Computed values

Calculations on a Cl atom (bonded to 3 W of the surface; one of 2 alike) of reacted SOCl2 (split into S (on W), O (on W) and 2 × Cl (on W)) on W(110) (clean surface) (coverage = 0.88/nm2) with PBEsol ΔSCF on r2SCAN+rVV10 geometries (remark: its lab check passed, but had no case like this; other products may be lower) yield a Cl 2p3/2 BE (vs. EF, one-point calibration to experiment) of 199.67 eV.
Calculations on a Cl atom (bonded to Ti, and to Ge of the surface) of intact adsorbed TiCl4 on bare Ge(100), with buckled dimers (p(2×2)) (coverage 0.78 per nm²) with PBEsol ΔSCF on r2SCAN+rVV10 geometries (remark: its lab check passed, but had no case like this) yield a Cl 2p3/2 core-level binding energy (CLBE, from the surface's pre-adsorption vacuum level, aligned to one measured peak) of 203.77 eV.
With PBEsol ΔSCF on r2SCAN+rVV10 geometries, we obtain for a Cl atom (bonded to W; Cl-W 2.27 Å; one of 2 alike) of intact adsorbed WCl5 on Mo(110)-(2×1) with 0.5 ML of O in threefold hollow sites (coverage = 0.89/nm2) (remark: its lab check passed, but had no case like this; partly dissociated, with a bond stretched by over 18%; at best metastable, as a reacted form is lower; may include a change of magnetic state) a Cl 2p3/2 BE (vs. EF, one-point calibration to experiment) of 198.20 eV.
Calculations on a Cl atom (bonded to Ge, and to Ru of the surface) of intact adsorbed GeCl4 on (0001) face of ruthenium with 25% of its hcp hollows filled by oxygen in a 2×2 superstructure (coverage = 0.99/nm2) with RPBE ΔSCF on r2SCAN+rVV10 geometries (remark: its lab check passed, but had no case like this; at best metastable, as a reacted form is lower) yield a Cl 2p3/2 BE (vs. EF, one-point calibration to experiment) of 199.49 eV.